First-principles data

Crystal; Symmetry; System; Functional; Remark; Result
4H-SiC; P63mc; B on C's site next to B on C's site, 4H polytype, charge +1, spin 1/2, on the quasi-cubic site of C and the quasi-cubic site of C, about C1 symmetry, nucleus: C with 4 Si at 1.84 to 1.91 Å, 3.12 Å from the atom with the most spin; HSE06; probably depends on the cell's size; "isotropic ¹³C hyperfine coupling a 4.75 MHz; axial ¹³C hyperfine coupling b (A∥ = a + 2b) 5.50 MHz; net spin on the atom (in its Voronoi cell) 0.044 electrons; net s spin on the atom (in its PAW sphere) 0.002 electrons; net p spin on the atom (in its PAW sphere) 0.028 electrons"
C; Fd-3m; Cu on C's site, charge -2, spin 1/2, about Cs symmetry, nucleus: C with 4 C at 1.53 to 1.55 Å, 3.87 Å from the atom with the most spin, mean of 2 alike; DD-PBE0 on HSE06 geometries; -; "isotropic ¹³C hyperfine coupling a 15.9 MHz; axial ¹³C hyperfine coupling b (A∥ = a + 2b) 1.63 MHz; net spin on the atom (in its Voronoi cell) 0.013 electrons"
beta-Si3N4; P63/m; C-C pair (CSi–CN), charge 0, spin 1/2, on the N site with 3 Si at a mean 1.73 Å, about Cs symmetry, nucleus: C with 3 N at 1.53 to 1.54 Å and 1 C at 1.55 Å, part of the defect, 1.55 Å from the atom with the most spin; r2SCAN on HSE06 geometries; in a test radical the isotropic part was over 25% off the all-electron value; "isotropic ¹³C hyperfine coupling a -31.4 MHz; axial ¹³C hyperfine coupling b (A∥ = a + 2b) 0.47 MHz"
diamond cubic Si; Fd-3m; Ge on Si's site next to interstitial C, charge +1, spin 1/2, about Cs symmetry, nucleus: C with 3 Si at 1.77 to 1.85 Å, part of the defect and with the most spin; r2SCAN on HSE06 geometries; "sensitive to the k-mesh; rough, as it's sensitive to the k-mesh; in a test radical the isotropic part was over 25% off the all-electron value"; "isotropic ¹³C hyperfine coupling a 99.0 MHz; axial ¹³C hyperfine coupling b (A∥ = a + 2b) 49.1 MHz"
alpha-quartz SiO2; P3221; Ga-C pair (GaSi–CSi), charge 0, spin 1/2, about C1 symmetry, nucleus: C with 3 O at 1.23 to 1.31 Å, part of the defect, 2.56 Å from the atom with the most spin; PBEsol on HSE06 geometries; -; "isotropic ¹³C hyperfine coupling a -0.20 MHz; axial ¹³C hyperfine coupling b (A∥ = a + 2b) 0.84 MHz; net spin on the atom (in its Voronoi cell) -0.001 electrons"
AlN; -; N-site C (CN), charge 0, spin 1/2, about Cs symmetry, nucleus: C with 4 Al at 1.93 to 2.03 Å, part of the defect and with the most spin; DD-PBE0 on HSE06 geometries; -; "isotropic ¹³C hyperfine coupling a 17.9 MHz; axial ¹³C hyperfine coupling b (A∥ = a + 2b) 55.2 MHz; net spin on the atom (in its Voronoi cell) 0.614 electrons"
h-BN; P63/mmc; C on B's site, at the measured lattice, charge 0, spin 1/2, about C3v symmetry, nucleus: C with 3 N at 1.41 Å, part of the defect and with the most spin; PBEsol on HSE06 geometries; -; "isotropic ¹³C hyperfine coupling a 71.7 MHz; axial ¹³C hyperfine coupling b (A∥ = a + 2b) 57.3 MHz; net spin on the atom (in its Voronoi cell) 0.468 electrons"
alpha-Al2O3; -; O-C pair (O_i–C_Al), charge +2, spin 1/2, about C1 symmetry, nucleus: C with 4 O at 1.37 to 1.41 Å, part of the defect, 2.83 Å from the atom with the most spin; r2SCAN on HSE06 geometries; in a test radical the isotropic part was over 25% off the all-electron value; "isotropic ¹³C hyperfine coupling a -3.92 MHz; axial ¹³C hyperfine coupling b (A∥ = a + 2b) 1.03 MHz"
monoclinic HfO2; P21/c; H-C pair (H_i–C_O), charge 0, spin 1/2, on the O site with 3 Hf at a mean 2.08 Å, about C1 symmetry, nucleus: C with 1 H at 1.10 Å and 3 Hf at 2.18 to 2.30 Å, part of the defect and with the most spin; DD-PBE0 on HSE06 geometries; this charge is never the stable one; "isotropic ¹³C hyperfine coupling a 48.6 MHz; axial ¹³C hyperfine coupling b (A∥ = a + 2b) 63.6 MHz; net spin on the atom (in its Voronoi cell) 0.684 electrons"